clean (110) surface of molybdenum, surface Mo atom (bonded to H and 10 Mo, and to C and Hf of the adsorbate; 0.1 Å above the adsorbate-free surface's top heavy atom; one of 2 alike) beside reacted HfCp2Me2 (split into C11H13Hf (on Mo) and CH3 (on Mo)), coverage 0.89 × 10¹⁴ cm⁻²; r2SCAN on r2SCAN+rVV10 geometries (remark: other products may be lower); ground-state QTAIM charge of Mo 0.10 e; Bader charge on core-ionised Mo, counting the hole's positive charge -0.35 e
single Mo adatom on a free-standing h-BN monolayer containing a single N vacancy, landing site for approach from below; r2SCAN+rVV10; q_Bader(Mo) 0.28 e; m_Hirshfeld(Mo) 2.46 μB; spin moment of the whole cell (N↑ − N↓) 3 μB; minimum Mo–B separation 2.13 Å
clean C54-TiSi2(001), Mo atom (in ClMoO2; bonded to 2 O and Cl, and to 2 Si and Ti of the surface) of reacted MoO2Cl2 (split into ClMoO2 (on Si and Ti) and Cl (on Ti)), coverage 0.64 × 10¹⁴ cm⁻²; r2SCAN on r2SCAN+rVV10 geometries (remark: the thin slab distorts; the surface is metastable, as it has a lower form; other products may be lower); ground-state QTAIM charge of Mo 1.03 e; Bader charge on core-ionised Mo, counting the hole's positive charge 0.66 e; ΔN_Bader of the adsorbate (core-hole state minus ground state, overestimates charge transfer) 1.23
Mo_i in amorphous Ta4N5, largest interstitial voids as initial sites, relaxed, arithmetic mean over sites; r2SCAN (remark: a learned potential made the glass); net atomic charge of Mo from Bader analysis, saddle point of the easiest hop 0.94 e; Mo Bader volume in the transition state for the lowest-barrier migration hop 14.9 Å3; atomic magnetic moment of Mo at the saddle of the minimum-barrier hop 0.1 μB; minimum Mo–neighbour separation at the saddle point of the most facile hop 2.05 Å
one Mo atom on suspended single-layer 1H-WSe2 with a vacancy cluster of one W plus its six nearest-neighbour Se atoms, where the atom settles on the sheet; r2SCAN+rVV10; q_Bader(Mo) 0.63 e; m_Hirshfeld(Mo) 0.00 μB; spin moment of the whole cell (N↑ − N↓) 0 μB; minimum Mo–Se separation 2.55 Å; minimum Mo–W separation 2.87 Å
fluorinated monoclinic HfO2(001), with 7.6 bridging F per nm², Mo atom (bonded to 2 O and 2 Cl, and to O of the surface) of intact adsorbed MoO2Cl2, coverage 0.95 per nm²; r2SCAN on r2SCAN+rVV10 geometries (remark: one of several forms of this termination; the surface is metastable, as it has a lower form; partly dissociated, with a bond stretched by over 18%); ground-state QTAIM charge of Mo 2.59 e
am-SiO2 with a surface OH concentration of 4.1 per nm², Mo atom (in C8H18MoN2; bonded to 2 N, and to 2 O of the surface) of the adsorbed product of the step O-H* + O-Mo(NtBu)2(NMe2)* → (O)2Mo(NtBu)2* + HNMe2 (earlier: Mo(NtBu)2(NMe2)2 binds at O-H and loses NMe2 as HNMe2), coverage 0.69 × 10¹⁴ cm⁻²; r2SCAN on r2SCAN+rVV10 geometries (remark: one small patch, and a learned potential made the glass; the surface is metastable, as it has a lower form; the product may have lower forms); ground-state QTAIM charge of Mo 2.34 e; Bader charge on core-ionised Mo, counting the hole's positive charge 2.05 e; ΔN_Bader of the adsorbate (core-hole state minus ground state, overestimates charge transfer) 0.34
an extra Mo atom in amorphous Zr41Si11N48, relaxed from the largest voids, mean over sites; r2SCAN (remark: a learned potential made the glass); net atomic charge of Mo from Bader analysis, saddle point of the easiest hop 0.71 e; Mo Bader volume in the transition state for the lowest-barrier migration hop 17.4 Å3; atomic magnetic moment of Mo at the saddle of the minimum-barrier hop 0.5 μB; minimum Mo–neighbour separation at the saddle point of the most facile hop 2.04 Å
interstitial Mo atom in porous organosilicate glass (SiCOH) with two methyls per three Si atoms, defect charge +2, energetically preferred site of each cell, arithmetic mean over cells; r2SCAN (remark: the glass is a bond-switching model); q_Bader(Mo) 1.46 e; spin moment of the whole cell (N↑ − N↓) 4 μB
pristine AlN(10-10), Mo atom (in ClMoO2; bonded to 2 O and Cl, and to N of the surface) of the adsorbed product of the step MoO2Cl2 → MoO2Cl* + Cl*, coverage 1.08 × 10¹⁴ cm⁻²; r2SCAN on r2SCAN+rVV10 geometries (remark: the product may have lower forms; less sure, as electrons probably drifted into a level that the hole pulls down); Bader charge on core-ionised Mo, counting the hole's positive charge 2.12 e; ΔN_Bader of the adsorbate (core-hole state minus ground state, overestimates charge transfer) 0.60
an extra Mo atom in organosilicate glass (SiCOH) with CH2 as a quarter of its bridges, charge 0, mean over cells; r2SCAN (remark: the glass is a bond-switching model); Bader net charge q_B of Mo at the initial site of the migration path 1.05 e; initial-state total magnetic moment for migration 2.7 μB; distance from Mo to its nearest atom at the start of migration 1.73 Å; host strain energy at the start of the migration path 7.05 eV
fluorinated wurtzite ZnO(10-10), with 11.9 F per nm², Mo atom (in ClMoO2; bonded to 2 O and Cl, and to O and F of the surface) of reacted MoO2Cl2 (split into ClMoO2 (on F, O and Zn) and Cl (on Zn)), coverage 0.75 per nm²; r2SCAN on r2SCAN+rVV10 geometries (remark: the surface is metastable, as it has a lower form; other products may be lower; less sure, as electrons probably drifted into a level that the hole pulls down); Bader charge on core-ionised Mo, counting the hole's positive charge 2.29 e; ΔN_Bader of the adsorbate (core-hole state minus ground state, overestimates charge transfer) 0.56
bare Si0.5Ge0.5(100) slab with surface dimers buckled in a p(2 × 2) pattern, Mo atom (in ClMoO2; bonded to 2 O and Cl, and to Ge of the surface) of reacted MoO2Cl2 (split into ClMoO2 (on Ge and Si) and Cl (on Si)), coverage 0.82 × 10¹⁴ cm⁻²; r2SCAN on r2SCAN+rVV10 geometries (remark: one random arrangement of the alloy; other products may be lower); ground-state QTAIM charge of Mo 1.82 e
Mo_i in amorphous TiO2, defect charge +5, energetically preferred site of each cell, arithmetic mean over cells; r2SCAN (remark: a learned potential made the glass); q_Bader(Mo) 2.58 e; spin moment of the whole cell (N↑ − N↓) 1 μB
2H-MoS2 [P63/mmc], interstitial H next to interstitial H, 2H polytype, at the measured lattice, charge 0, atom: Mo with 6 S at 2.38 to 2.41 Å, 4.7 Å from the defect; r2SCAN; Mo Bader charge q (ground state) 1.24 e; Δq_Bader(Mo) relative to the pristine bulk 0.00 e
bare Al(111), Mo atom (in Cl2MoO; bonded to O and 2 Cl, and to 3 Al of the surface) of the adsorbed product of the step MoO2Cl2 → MoOCl2* + O*, coverage 0.91 per nm²; r2SCAN on r2SCAN+rVV10 geometries (remark: the product may have lower forms); ground-state QTAIM charge of Mo 0.20 e; Bader charge on core-ionised Mo, counting the hole's positive charge -0.11 e; local spin moment m_s(Mo) in the ground state 0.95 μB; Mo local magnetic moment (spin part, with core hole) 0.00 μB; ΔN_Bader of the adsorbate (core-hole state minus ground state, overestimates charge transfer) 1.17
HfN (hafnium nitride) [No. 225], molybdenum-on-hafnium substitution (Mo(Hf)); r2SCAN; Mo Bader charge 1.01 e; atomic magnetic moment of molybdenum 0.0 μB; relaxation volume -2.3 Å3; nearest Mo–N separation 2.31 Å
one Mo atom on free-standing monolayer GaSe with one Se vacancy in the upper face, where it lands from above; r2SCAN+rVV10; q_Bader(Mo) 0.43 e; m_Hirshfeld(Mo) 3.39 μB; spin moment of the whole cell (N↑ − N↓) 4 μB; minimum Mo–Ga separation 2.54 Å; minimum Mo–Se separation 2.85 Å
bare Si(100) slab with p(2×2) dimer buckling, Mo atom (bonded to 6 C) of intact adsorbed Mo(CO)6, coverage 0.85 × 10¹⁴ cm⁻²; r2SCAN on r2SCAN+rVV10 geometries (remark: at best metastable, as a reacted form is lower); ground-state QTAIM charge of Mo 1.44 e; Bader charge on core-ionised Mo, counting the hole's positive charge 1.12 e; ΔN_Bader of the adsorbate (core-hole state minus ground state, overestimates charge transfer) 0.28